DFT results

With r2SCAN ΔSCF, we obtain for the metal atom (of those within 4 Å) whose 1s level changes most at interstitial H (charge +1) in a-InGaZnO (In:Ga:Zn = 1:1:4) (remark: not checked against measurements; a learned potential made the glass; most sites include a lasting rearrangement of the glass) a scatter (1σ) of the core-level In 3d binding-energy shift (over 5 sites where that is In) of 0.29 eV.
Calculations on the nearest metal to an H on metal at an O vacancy holding two H (charge +2) in amorphous In-Zn mixed oxide with a molar In-to-Zn ratio of 5:1 with HSE06 ΔSCF on r2SCAN geometries (remark: not checked against measurements; a learned potential made the glass; some sites include a lasting rearrangement of the glass) yield a scatter (1σ) of the core-level In 3d binding-energy shift (over 4 sites where that is In) of 0.22 eV.